DFT results

Within DFT-r2SCAN, Ag2Li in #139 is found to have a theoretical density of 7.51 g/cc, a formation energy ΔEcp relative to the most competing phases of 34 meV/atom, a cohesion energy of 2.54 eV atom⁻¹ and a DOS at EF of 0.28 per eV per atom.

Within r2SCAN+rVV10, InHg in #164 is found to have a theoretical density of 10.48 g/cc, a formation energy ΔEcp relative to the most competing phases of 34 meV/atom, a cohesion energy of 1.69 eV atom⁻¹ and a DOS at EF of 0.35 per eV per atom.

MgRbBO3 in #198 was studied in r2SCAN+rVV10, where its theoretical density equals 3.41 g/cc, its formation energy ΔEcp relative to the most competing phases equals 2 meV/atom and its cohesion energy equals 5.57 eV atom⁻¹.

Within r2SCAN+rVV10, Ag2PtBr6 in P-3 is found to have a theoretical density of 5.92 g/cc, a formation energy ΔEcp relative to the most competing phases of 24 meV/atom and a cohesion energy of 2.76 eV atom⁻¹.

HfMgF6 in #148 was studied in r2SCAN+rVV10, where its theoretical density equals 4.87 g/cc, its formation energy ΔEcp relative to the most competing phases equals 12 meV/atom and its cohesion energy equals 5.74 eV atom⁻¹.

Within DFT-r2SCAN, Pd2CuGa in Cmcm is found to have a theoretical density of 10.50 g/cc, a formation energy ΔEcp relative to the most competing phases of -14 meV/atom, a cohesion energy of 4.23 eV atom⁻¹ and a DOS at EF of 0.23 per eV per atom.

ZrSiI in P4/nmm was studied in r2SCAN+rVV10, where its theoretical density equals 5.73 g/cc, its formation energy ΔEcp relative to the most competing phases equals 191 meV/atom, its cohesion energy equals 4.85 eV atom⁻¹ and its DOS at EF equals 0.35 per eV per atom.

Within r2SCAN+rVV10, TlRbCl2 in #225 is found to have a theoretical density of 5.30 g/cc, a formation energy ΔEcp relative to the most competing phases of 5 meV/atom and a cohesion energy of 3.20 eV atom⁻¹.

In3BO3 in #176 was studied in DFT-r2SCAN, where its theoretical density equals 5.97 g/cc, its cohesion energy equals 4.62 eV atom⁻¹ and its DOS at EF equals 0.183 per eV per atom.

Within r2SCAN+rVV10, AuBaLi8 in #38 is found to have a theoretical density of 2.70 g/cc, a cohesion energy of 2.03 eV atom⁻¹ and a DOS at EF of 0.482 per eV per atom.

CdZn(CO3)2 in P-1 was studied in DFT-r2SCAN, where its theoretical density equals 4.77 g/cc and its formation energy ΔEcp relative to the most competing phases equals 9 meV/atom.

Al2OsTc in #129 was studied in DFT-PBEsol, where its theoretical density equals 10.35 g/cc and its DOS at EF equals 0.39 per eV per atom.

HgSm2Ge2 in #127 was studied in DFT-r2SCAN, where its theoretical density equals 9.08 g/cc and its DOS at EF equals 0.388 per eV per atom.

NiGe3P4 in P-43m was studied in DFT-r2SCAN, where its theoretical density equals 4.41 g/cc, its formation energy ΔEcp relative to the most competing phases equals 13 meV/atom and its cohesion energy equals 3.89 eV atom⁻¹.

Within r2SCAN+rVV10, Bi4K5 in #12 is found to have a theoretical density of 4.60 g/cc, a formation energy ΔEcp relative to the most competing phases of 1 meV/atom, a cohesion energy of 2.13 eV atom⁻¹ and a DOS at EF of 0.22 per eV per atom.

Zn3ScAlO6 in R3m was studied in DFT-r2SCAN, where its theoretical density equals 4.92 g/cc, its formation energy ΔEcp relative to the most competing phases equals 38 meV/atom and its cohesion energy equals 5.15 eV atom⁻¹.

La2Sr2Sb3 in #199 was studied in DFT-r2SCAN, where its theoretical density equals 5.65 g/cc, its cohesion energy equals 4.05 eV atom⁻¹ and its DOS at EF equals 0.579 per eV per atom.

Li2AlSi in F-43m was studied in DFT-r2SCAN, where its theoretical density equals 1.92 g/cc, its cohesion energy equals 2.90 eV atom⁻¹ and its DOS at EF equals 0.571 per eV per atom.

Zr5Ge3B in #2 was studied in DFT-r2SCAN, where its theoretical density equals 6.90 g/cc, its formation energy ΔEcp relative to the most competing phases equals 151 meV/atom, its cohesion energy equals 5.91 eV atom⁻¹ and its DOS at EF equals 0.61 per eV per atom.

Within DFT-r2SCAN, Li7B2 in #65 is found to have a theoretical density of 0.80 g/cc, a formation energy ΔEcp relative to the most competing phases of 33 meV/atom, a cohesion energy of 2.68 eV atom⁻¹ and a DOS at EF of 0.32 per eV per atom.

Within DFT-r2SCAN, Rb2Pb2Si4O11 in C2 is found to have a theoretical density of 4.40 g/cc, a formation energy ΔEcp relative to the most competing phases of 19 meV/atom and a cohesion energy of 5.53 eV atom⁻¹.

InGeP in #156 was studied in DFT-r2SCAN, where its theoretical density equals 4.87 g/cc, its formation energy ΔEcp relative to the most competing phases equals 32 meV/atom and its cohesion energy equals 3.44 eV atom⁻¹.

alpha-ZrNI in Pmmn was studied in vdW-DF-cx, where its theoretical density equals 5.36 g/cc. As measured, ZrNI (Pmmn) has a density of 5.31 g/cm³ (FeOCl type, X-ray density, X-ray powder diffraction).

TiGe2TeF6 in #1 (without spin polarization) was studied in r2SCAN+D4, where its theoretical density equals 3.86 g/cc.